- gas-phase reaction HfCpCl3 + Si(NH2)(OSiH3)3 → Hf(NHSi(OSiH3)3)CpCl2 + HCl, second reactant: a molecular model of an amino group on oxide; surface modeled: silicon oxynitride: transition-state theory with Eckart tunneling on ωB97M-V//ωB97X-D3(BJ) (remark: not checked against measurements; another of the model's groups binds in the highest saddle, which may lie too low) log10 k_HPL at 100 °C (k in cm³/molecule/s) -23.6, log10 k_HPL at 200 °C (k in cm³/molecule/s) -22.6, log10 k_HPL at 300 °C (k in cm³/molecule/s) -21.9, log10 k_HPL at 400 °C (k in cm³/molecule/s) -21.4
- diffusion of the Ir vacancy along the Σ3 (111)[1-10] symmetric tilt grain boundary in CsCl-type IrAl: RPBE (remark: not checked against measurements) migration barrier in the easiest direction minus the bulk's, plus the segregation energy -1.26 eV